Simulation summary

reaction of an adsorbed fluorine atom with NH3* to produce surface-bound NH2 and HF species on the Si-terminated C49-TiSi2(021) facet (unit cell with a < c < b)
functional: harmonic transition-state theory on optB88-vdW//rev-vdW-DF2
remark: the same calculation in rev-vdW-DF2 missed its lab check on barriers
log10 of the forward rate constant in s⁻¹ (200 °C, per site at unit coverages): 3.7
log10 of the forward rate constant in s⁻¹ (300 °C, per site at unit coverages): 5.3
log10 of the forward rate constant in s⁻¹ (400 °C, per site at unit coverages): 6.5
log10 of the backward rate constant in s⁻¹ (300 °C, per site at unit coverages): 7.8

single MoS2 sheet, one impact of a neutral 5 eV Cl atom, incident along the normal, aimed at a point 0.1 Å from the highest Mo atom, on a line that passes 1.77 Å from S at the top and 1.80 Å from S at the top, slab at 0 K, depths below the host's highest atom, negative above it
functional: r2SCAN molecular dynamics
remark: one trajectory, not a mean
distance from the projectile to its nearest atom (at 97.5 fs): 2.47 Å
distance from the projectile to its nearest atom (at 116.5 fs): 2.66 Å
distance from the projectile to its nearest atom (at 136 fs): 3.19 Å
distance from the projectile to its nearest atom (at 156.6 fs): 3.85 Å

gas-phase dissociation SiH(OEt)⁻ → Si(OEt)⁻ + H
functional: ωB97M-V//ωB97X-D3(BJ)
remark: not checked against measurements
dissociation energy at 0 K: 3.14 eV

zinc blende AlN with Yb on 25% of the cation sites, stress-free, one quasi-random Al36Yb12N48 cell
functional: HSE06 on r2SCAN+rVV10 geometries
remark: not checked against measurements; 4f levels left out
highest filled level relative to the wurtzite phase's (aligned at the anions): -0.11 eV
lowest empty level relative to the wurtzite phase's (aligned at the anions): -0.49 eV

dissociation of [Ru(H2O)6]³⁺ into [Ru(OH)(H2O)5]²⁺ and H⁺ in water
functional: PBE0-D3(BJ)/SMD//B3LYP-D4 with no outer waters and a literature proton hydration energy
remark: the same calculation in ωB97M-V/SMD missed its lab check; the method's mean absolute error on like measurements is 4.1 log units
pKa at 25 °C: -5.2

fluorine incorporated in place of oxygen in the amorphous InGaZnO4 network, O site, original bond lengths 1.97 Å (Zn) and 2.06, 2.20, 2.21 Å (In), Fermi energy at the CBM, relative to ½F2 and ½O2
functional: HISS
remark: a learned potential made the glass; not checked against measurements; one site in one model; the ion has left its site, so it's more like an interstitial near a neutral vacancy
formation energy (charge -1): -0.62 eV

AlRu (space group Pm-3m), decohesion between adjacent (110) planes, interlayer spacing 2.11 Å at the cut, mixed Ru/Al termination on both faces
functional: PBEsol on rescaled r2SCAN geometries
remark: not checked against measurements; may be of another magnetic state
relaxed work of separation (both faces together, in the 1×1 cell): 5.06 J/m²
rigid work of separation (both faces together, unrelaxed): 5.06 J/m²
peak traction (in rigid separation, estimated at r2SCAN's peak opening): 34.9 GPa

the gas-phase dissociation GaCl3(SMe2) → GaCl3 + Me2S
functional: r2SCAN-D4//ωB97X-D3(BJ)
remark: not checked against measurements
bond dissociation energy at 0 K: 1.21 eV

the sixth transition state in the aqueous cleavage of the Si-N bond of Si(NH2)3-NHSi(OH)3 (a cluster model of silicon nitride) by HF with H3O⁺, 3 further explicit waters, etchant at 1 mol/L, its parts already together, associative path; at this point: 2 H transfers
functional: ωB97M-V/SMD//B3LYP-D4
Si-N Wiberg bond order (bond to the leaving group): 0.46
intrinsic atomic orbital charge on the central Si: 1.77 e
intrinsic atomic orbital charge on the leaving N: -0.96 e

Sb atom inserted into amorphous SiO2, charge: 0, configurational average over supercells
functional: DFT-r2SCAN
remark: a learned potential made the glass
Bader charge of Sb (at the transition state of migration): 0.19 e
net spin moment (at the transition state of migration): 2 μB
distance from Sb to its nearest atom (at the transition state of migration): 2.59 Å
strain energy of the glass (at the transition state of migration): 1.01 eV

adsorbed CHC on the (110) surface of molybdenum, cell cross-section 1.12 nm^2
functional: rev-vdW-DF2
mean formation energy per adsorbate (0.9 per nm², against CH4(g) and H2(g)): 1.04 eV
mean formation energy per adsorbate (1.8 per nm², against CH4(g) and H2(g)): 1.01 eV
mean formation energy per adsorbate (2.7 per nm², against CH4(g) and H2(g)): 1.02 eV
mean formation energy per adsorbate (3.6 per nm², against CH4(g) and H2(g)): 1.02 eV
mean formation energy per adsorbate (4.5 per nm², against CH4(g) and H2(g)): 1.17 eV
mean formation energy per adsorbate (5.3 per nm², against CH4(g) and H2(g)): 1.28 eV

Gd-doped m-HfO2 (P21/c), 6.25 cat% Gd, with 1.56% compensating O vacancies, polar-phase (111) in-plane lattice, ε∥ = +2%, this phase in its lowest-energy epitaxial orientation, single quasirandom Hf30Gd2O63 supercell
functional: DFT-r2SCAN
remark: not checked against measurements
shortest edge of the pseudocubic cell: 4.986 Å
middle edge of the pseudocubic cell: 5.146 Å
longest edge of the pseudocubic cell: 5.319 Å

Si2H6/β-Si3N4(0001) with 6.0 OH and 6.0 NH per nm², non-dissociative adsorption, θ = 0.67 nm⁻²
functional: rev-vdW-DF2//r2SCAN+rVV10
remark: not checked against measurements; the surface is metastable, as it has a lower form
adsorption energy (negative if bound): -0.32 eV

substrate-free Hf0.5Zr0.5O2 film 3 cation layers thick, cut parallel to the (111) plane of the monoclinic P21/c crystal, Hf planes alternating with Zr planes, H2O coverage: 4 per 49 Å² cell on each face
functional: r2SCAN on r2SCAN+rVV10 geometries
remark: not checked against measurements; sensitive to the arrangement of H
magnitude of the difference between its faces' vacuum levels: 0.11 eV

gas-phase reaction Ca(Me-amd)2 + H2O → Ca(OH)(Me-amd) + HMe-amd, Me-amd: N,N'-dimethylacetamidinato
functional: r2SCAN-D4//PBE0-D3(BJ)
remark: not checked against measurements
reaction enthalpy at 298 K: 35.0 kJ/mol

In single atom + V_S(top) + V_S(bottom), nearest pair, in free-standing 1T-TiS2 monolayer
functional: HSE06+rVV10 on r2SCAN+rVV10 geometries
remark: the same calculation in r2SCAN+rVV10 missed its lab check; includes a lasting relaxation of the sheet; the empty opening is metastable
energy relative to the free atom (at the transition state for passing through): -1.37 eV
energy relative to an adatom on the pristine sheet (at the transition state for passing through): 1.41 eV